Calculated properties

compound; system; theory; remark; E_sol per Dy (bixbyite Dy₂O₃ → monoclinic HfO₂) [eV per Dy]; change in vacuum-level discontinuity on dopant incorporation (surface near the dopants minus remote surface) [eV]
unsupported 6-cation-layer Hf₀.₅Zr₀.₅O₂ (-111) slab cleaved from the monoclinic P21/c phase; plane-by-plane Hf–Zr alternation, no passivation, Dy_Hf ×2 and V_O ×1 per 44 Å², dopants in the second cation plane; r²SCAN on r²SCAN+rVV10 geometries; "not checked against measurements; includes a move of the O vacancy to the surface"; 0.237; -0.39